Calculated properties

orthorhombic CuRb2Cl2Br2 (001) surface [#64], thickness t = 7.1 Å; DFT-LDA; electron affinity: 5.63 eV
trigonal tantalum titanium tin selenide (TaTi2Sn2Se10) [#156], neutral Ti vacancy (site 1 of 2), supercell of 45 atoms; optB88-vdW; density of states within about 0.4 eV of the Fermi level: 0.289 states/eV per atom
GaBNP, Ge substitutional on Ga in a sheet, 1 out of 8; DFT-LDA; theoretical widest gap near the Fermi level: 1.315 eV; theoretical gap between filled and empty levels: 0.000 eV
MgHfAl2 [P4/mmm], Ag substituting for Mg, 1 in 8; DFT (r2SCAN) (remark: doubtful); substitution energy: -0.17 eV
tetragonal Ge (germanium) [#139]; r2SCAN-L; theoretical band gap: 0.00 eV
orthorhombic CaGaAl2 intermetallic [#62], (001)-oriented surface, thickness t = 11.3 Å; TM (remark: doubtful: it includes the strain energy of another functional's geometry); surface energy: 1.05 J/m2
HfPt4Se10 [P-3m1], neutral Pt interstitial, 45-atom cell; r2SCAN+D3(BJ); density of states within about 0.4 eV of the Fermi level: 0.170 states/eV per atom
rhombohedral BaPt2In intermetallic [#166], (11-20)-oriented surface, thickness t = 9.3 Å; DFT (r2SCAN); surface energy: 0.87 J/m2
tetragonal NiSe2 (nickel diselenide) [#141]; hybrid DFT (HSE06); theoretical band gap: 0.00 eV
chalcopyrite silver gallium ditelluride; DFT (r2SCAN); lattice constant a: 6.363 Å; lattice constant c: 12.13 Å [measured: a = 6.301, c = 11.96 Å (chalcopyrite, 298 K)]
orthorhombic TiTaW2Co12 intermetallic [#38]; DFT (r2SCAN); lattice constant a: 5.039 Å; lattice constant b: 7.129 Å; lattice constant c: 10.08 Å
TiVZn6 [P-6m2], neutral Zn vacancy (site 2 of 2), 24-atom cell; DFT (r2SCAN); mean outward shift of the defect site's first shell of neighbours: -0.027 Å; largest shift of a host atom: 0.064 Å
orthorhombic Ni3Cu2Ga intermetallic [#65], (100)-oriented surface, thickness t = 7.3 Å; HSEsol+SOC; density of states within about 0.2 eV of the Fermi level: 0.363 states/eV per atom
Ga2TeS, nanosheet; DFT-LDA; electron affinity: 4.56 eV
orthorhombic titanium tungsten niobium oxide (TiW2NbO8) [#35]; PBEsol+DMFT; largest lasting moment of a d shell in the paramagnet: 0.083 μB; largest instantaneous moment of a d shell: 1.416 μB; mass enhancement of the quasiparticles: 1.034
trigonal titanium platinum telluride (TiPtTe4) [#164], Al substitutional on Pt, 1 out of 4; BEEF-vdW; density of states within about 0.4 eV of the Fermi level: 0.530 states/eV per atom